First-principles data

Within DFT-HSE06, interstitial hydrogen close to the interface between HfO2 and GaN(0001) (in GaN, 0.1 Å from interface 2 on its N face (000-1) facing HfO2, relaxed with 1 N bond(s) at charge +1 and 2 Hf bond(s) at charge -1) (remark: one site in one model) is found to have a net spin moment (charge state +1) of 0.00 μB, a length of the H atom's shortest bond, to N (charge state +1) of 1.033 Å and an intrinsic atomic orbital (IAO) charge of the H atom (charge state +1) of 0.29 e.
A Zn atom (bonded to 4 O; 3.78 Å from the defect) at an O vacancy (charge +2; the missing O was bonded to 1 Ga and 2 Zn; nearest metals Ga at 2.4 Å, Zn at 2.7 Å, Zn at 2.7 Å, Zn at 2.7 Å and Zn at 2.8 Å) in amorphous gallium zinc oxide with an atomic Ga:Zn ratio of 1:5 was studied in DFT-r2SCAN (remark: not checked against measurements; a learned potential made the glass; without the cell's charged background, about 0.2 eV higher per unit of positive charge; with the core hole its sign may differ), where its initial-state Zn 1s binding-energy shift (relative to its element's mean in the defect-free film) equals -0.20 eV and its initial-state Zn 1s binding-energy shift (relative to the same atom without the defect) equals -0.23 eV.
Within DFT-r2SCAN, a Ga atom (bonded to 5 O; 3.61 Å from the defect) at an O vacancy (charge 0; the missing O was bonded to 1 In and 3 Ga; nearest metals Ga at 1.4 Å, In at 2.0 Å, Ga at 2.3 Å, Ga at 2.6 Å and Ga at 3.5 Å) in a-InGaZnO (In:Ga:Zn = 1:2:1) (remark: not checked against measurements; a learned potential made the glass; with the core hole its sign may differ) is found to have an initial-state Ga 1s binding-energy shift (relative to its element's mean in the defect-free film) of 0.31 eV and an initial-state Ga 1s binding-energy shift (relative to the same atom without the defect) of 0.08 eV.
An N atom (bonded to 2 C, and to Ga of the surface) of intact adsorbed pyridine on clean (10-10)-oriented GaN surface (θ = 1.01 nm⁻²) was studied in r2SCAN ΔSCF on r2SCAN+rVV10 geometries (remark: its lab check passed, but had no case like this; less sure, as electrons probably drifted into a level that the hole pulls down), where its core-level N 1s binding energy (from the vacuum level of the adsorbate-free surface, calibrated to one measured line) equals 405.53 eV, its core-level N 1s binding-energy shift (relative to the substrate's own line) equals 3.74 eV and its final-state (screening) part of the N 1s shift (relative to the substrate's own line) equals 1.11 eV.
Within r2SCAN+rVV10, an isolated slab with 6 metal-atom layers built from bulk P21/c HfO2 in the (001) orientation (2×1 cell, bare, 2 Dy on Hf sites and 1 O vacancy per 53 Å² cell, dopants in the outermost cation layer) (remark: not checked against measurements; the k-mesh can miss a band edge; 4f levels left out) is found to have an ionisation energy (face near the dopants) of 6.69 eV, an ionisation energy (far face) of 7.33 eV, an electron affinity (face near the dopants) of 2.67 eV, an electron affinity (far face) of 3.32 eV and a calculated band gap (counting any surface states) of 4.02 eV.
Within DFT-PBEsol, a single Sb adatom on Si(100)-(2×1), with one Cl on each dimer atom (remark: not checked against measurements; the adatom is metastable, as it's lower once it enters or rearranges the surface) is found to have an adsorption energy from the free atom (negative if bound) of -0.080 eV.
A Ga atom (bonded to 4 O; 3.29 Å from the defect) at interstitial H (charge -1; as H on metal; nearest metals In at 1.8 Å, In at 2.1 Å, In at 3.1 Å, Ga at 3.3 Å and Ga at 3.3 Å) in amorphous indium gallium oxide with an atomic In:Ga ratio of 1:1 was studied in LAK on r2SCAN geometries (remark: such values missed their lab check; a learned potential made the glass; usually not the lowest form at this charge; includes a lasting rearrangement of the glass), where its quadrupole coupling C_Q of ⁷¹Ga equals 26.4 MHz.
Within r2SCAN+rVV10, sphalerite-type GaN with Sr and Si occupying 4.17% and 4.17% of the cation sublattice, respectively (zero stress, one Ga44Sr2Si2N48 special quasirandom structure (SQS)) is found to have an effective coordination number of N of 3.8 and a mean bond length of N of 1.938 Å.
the surface reaction Ti(CH3)Cl_ads → Ti(CH3)_ads + Cl_ads on Ti5Si3(0001), Si/Ti termination was studied in optB88-vdW//rev-vdW-DF2 (remark: the same calculation in rev-vdW-DF2 missed its lab check; the program warned about an electronic state), where its activation barrier from the adsorbed reactant equals 0.40 eV.
Within ωB97M-V//ωB97X-D3(BJ), the gas-phase dissociative electron attachment e⁻ + SeH(NHtBu) → SeH + NHtBu⁻ (remark: not checked against measurements) is found to have a thermochemical threshold energy at 0 K of 1.47 eV.
Within HISS, a nickel interstitial defect in monoclinic HfO2 in P21/c (spin state with total moment 1 μB for defect charge +3 and 0 μB for defect charge +2) (remark: the host also self-traps holes; such values missed their lab check) is found to have a vertical photoionization energy (hole release from charge +3) of 1.77 eV.
an isolated neutral Re–Ir atom pair (pair potential normalized to the Coulomb repulsion of the bare nuclei, lowest electronic state obtained) was studied in scalar-relativistic r2SCAN (remark: not checked against measurements), where its screening function (0.45 Å apart) equals 0.0411, its screening function (0.5 Å apart) equals 0.0321, its screening function (0.6 Å apart) equals 0.0195, its screening function (0.7 Å apart) equals 0.0124, its screening function (0.8 Å apart) equals 0.00808 and its screening function (0.9 Å apart) equals 0.00532.
the aqueous cleavage of the In-O bond of In(OH)2(H2O)-OZn(OH)(H2O)2 (a cluster model of an oxide of In, Ga, Zn or Sn, such as IGZO or ITO) by F⁻ (3 further explicit waters, etchant at 1 mol/L, a path on which the metal first binds the new group) was studied in LC-ωPBE-D3(BJ)/SMD//B3LYP-D4 (remark: this method missed its lab check; the metal has fewer neighbors than in many solids, so may react far more easily than its film; the metal may hold too few waters; ωB97M-V's barriers on metals are below measured ones; forms with a further bridge, which can be much lower, were left out), where its Gibbs energy barrier at 25 °C (largest rise from the reactants or any minimum reached first) equals 33.3 kJ/mol and its log10 of the Eyring rate per bond in s⁻¹ (25 °C, 1 mol/L of etchant) equals 7.0.
Aluminum-site calcium adjacent to aluminum-site calcium in AlN (charge +1, spin 3/2, about C1 symmetry, nucleus: Ca with 5 N at 2.16 to 2.73 Å, part of the defect, 2.28 Å from the atom with the most spin) was studied in r2SCAN on HSE06 geometries (remark: the ground state is unsure; the isotropic part lacks core polarization), where its isotropic ⁴³Ca hyperfine coupling a equals -4.11 MHz and its axial ⁴³Ca hyperfine coupling b (A∥ = a + 2b) equals -2.70 MHz.
wurtzite BeO with 50% Zn on the cation sublattice (unstressed, one Be24Zn24O48 SQS, uniform polarity inversion across the flat-layer hexagonal state) was studied in HSE06 on r2SCAN+rVV10 geometries (remark: not checked against measurements), where its switching barrier equals 230.6 meV per formula unit.
Hf at the Σ3 symmetric tilt boundary with (112) boundary plane and [1-10] tilt axis in fcc Rh (Γ = 1/0.71 atoms/nm²) was studied in DFT-r2SCAN (remark: not checked against measurements), where its free-surface segregation energy from a substitutional site in bulk Rh (negative if bound) (solute left where the cleavage finds it) equals -0.22 eV.